Computed values

trigonal Ga5InP3Sb3 (space group P3m1) (-1% biaxial strain in the (11-20) plane) was studied in r²SCAN, where its strain normal to the (11-20) plane equals 0.610 %.
Within PET-OMAD-S (machine-learned potential), gamma-TiCu (space group P4/nmm) (-2.4% biaxial strain in the (100) plane) (remark: without LO-TO splitting) is found to have a highest zone-center phonon of 311 cm-1.